## BiCuPCl [P3m1, no. 156]
DFT (LDA) results
volume: 20.4 Å³ per atom

## In4GaAs2Sb3 [R3m], +3% biaxial strain in the (001) plane
DFT-PBE results
volume: 34.0 Å³ per atom

## V2Se2Te [R3m, no. 160]
rev-vdW-DF2 results
volume: 21.1 Å³ per atom

## Y2Ru3Fe3Si4 [P2/m]
PET-OMat-S (machine-learned potential) results
volume: 15.1 Å³ per atom